First-principles data

K2HgZn2Se4 (space group C2/m) by r²SCAN+rVV10 shifted to the HSE06 gap -> index of refraction at 589 nm along a principal axis tilted 43° from a 2.48, 589 nm refractive index for polarization 23° off the c-axis 2.69, RI at 589 nm (along b) 2.73
Pb2IrBr8 (space group P-1) by r²SCAN+rVV10 shifted to the HSE06 gap -> refractive index at 589 nm for light polarized at 22° to b 1.11, index of refraction at 589 nm along a principal axis tilted 14° from a 2.01, 589 nm refractive index for polarization 37° off the c-axis 2.15
C29H29NO8S2 (space group P1) by r²SCAN+rVV10 shifted to the HSE06 gap -> 589 nm index of refraction with vibration direction approximately normal to (100) 1.64, refractive index at 589 nm for light polarized at 40° to b 1.74, 589 nm refractive index for polarization 33° off the c-axis 1.81
SrAgCoF6 (space group P42nm) by r²SCAN+U shifted to the HSE06 gap -> ordinary refractive index at 589 nm 1.77, refractive index n_c at 589 nm 1.66
C30H40FeN2S6 (space group P-1) by r²SCAN+rVV10 shifted to the HSE06 gap -> index of refraction at 589 nm along a principal axis tilted 51° from a 1.71, 589 nm refractive index for polarization 41° off the c-axis 1.98, 589 nm refractive index for polarization 49° off the c-axis 2.25
SrMgSn(PO4)2 (space group P-1) by r²SCAN shifted to the HSE06 gap -> refractive index at 589 nm for light polarized at 36° to b 1.73, 589 nm refractive index for polarization 21° off the c-axis 1.74, index of refraction at 589 nm along a principal axis tilted 35° from a 1.77
C15H17N3OS (space group P-1) by r²SCAN+rVV10 shifted to the HSE06 gap -> 589 nm refractive index for polarization 43° off the c-axis 1.56, index of refraction at 589 nm along a principal axis tilted 23° from a 1.88, refractive index at 589 nm for light polarized at 43° to b 2.17
gittinsite (CaZrSi2O7) by r²SCAN shifted to the HSE06 gap -> 589 nm refractive index for polarization 4° off the c-axis 1.73, RI at 589 nm (along b) 1.77, 589 nm index of refraction with vibration direction approximately normal to (100) 1.77; vs expt.: refractive index = 1.736 (gittinsite, at 589 nm)
MgNb4VO12 (space group P1) by r²SCAN+U shifted to the HSE06 gap -> index of refraction at 589 nm along a principal axis tilted 37° from a 2.10, 589 nm refractive index for polarization 35° off the c-axis 2.26, refractive index at 589 nm for light polarized at 17° to b 2.68
RbKPbO3 (space group C2/c) by r²SCAN shifted to the HSE06 gap -> refractive index at 589 nm normal to the bc plane 1.84, refractive index n_c at 589 nm 1.93, RI at 589 nm (along b) 1.99
Sr2GaMoO6 (space group P21/c) by r²SCAN+U shifted to the HSE06 gap -> refractive index at 589 nm nearly normal to the ab plane 1.79, index of refraction at 589 nm along a principal axis tilted 6° from a 2.03, RI at 589 nm (along b) 2.01
Cs2Nd2PaS6 (space group C2/m) by r²SCAN+rVV10 shifted to the HSE06 gap -> refractive index at 589 nm nearly normal to the ab plane 2.04, index of refraction at 589 nm along a principal axis tilted 9° from a 2.35, RI at 589 nm (along b) 2.58
C8H16Br2S2Se (space group C2/c) by r²SCAN+rVV10 shifted to the HSE06 gap -> 589 nm refractive index for polarization 15° off the c-axis 1.81, RI at 589 nm (along b) 2.23, index of refraction at 589 nm along a principal axis tilted 38° from a 2.31
rhenium(VII) oxide (space group P212121) by r²SCAN+rVV10 shifted to the HSE06 gap -> refractive index at 589 nm for light polarized along a 2.21, RI at 589 nm (along b) 2.31, refractive index n_c at 589 nm 2.28
lead pyrophosphate (space group P-1) by r²SCAN shifted to the HSE06 gap+SOC -> 589 nm refractive index for polarization 43° off the c-axis 1.94, refractive index at 589 nm for light polarized at 16° to b 1.95, index of refraction at 589 nm along a principal axis tilted 43° from a 1.97
Cs2Pb3 (space group C2/c) by r²SCAN shifted to the HSE06 gap+SOC -> refractive index at 589 nm nearly normal to the ab plane 2.79, index of refraction at 589 nm along a principal axis tilted 8° from a 3.19, RI at 589 nm (along b) 3.63